With r2SCAN with HSE06 band edges, we obtain for Cl on O's site in MgTa2O6 (space group P42/mnm) (site 4f at 0.31 0.31 0, in the growth that favours it most) (remark: further charges may be stable) a formation energy at the VBM for charge state +1 of -1.73 eV and a formation energy at the VBM for charge state -1 of 7.00 eV.
Calculations on a Si vacancy (V(Si)) in monoclinic BaSi₇N₁₀ (space group Pc) (lattice site 2a (0.42 0.03 0.34), growth environment most favourable for its incorporation) with r2SCAN with HSE06 band edges (remark: further charges may be stable) yield a formation energy at the VBM for charge state +4 of 3.54 eV, a formation energy at the VBM for charge state +3 of 3.67 eV, a formation energy at the VBM for charge state +2 of 4.23 eV, a formation energy at the VBM for charge state +1 of 6.04 eV, a formation energy at the VBM for charge state 0 of 8.09 eV and a formation energy at the VBM for charge state -1 of 10.20 eV.
Calculations on Mg substituting for Ga (Mg(Ga)) in monoclinic Ag₂Ga₂TeSe₃ (space group C2) (at the allowed chemical potentials that minimize its formation energy) with r2SCAN+rVV10 with HSE06 band edges yield a formation energy at the VBM for charge state 0 of 1.30 eV and a formation energy at the VBM for charge state -1 of 1.34 eV.
With r2SCAN with HSE06 band edges, we obtain for Ce substituting for Ta (Ce(Ta)) in B-Ta₂O₅ (at the allowed chemical potentials that minimize its formation energy) a formation energy at the VBM for charge state +1 of 2.08 eV, a formation energy at the VBM for charge state -1 of 3.88 eV and a formation energy at the VBM for charge state -2 of 7.74 eV.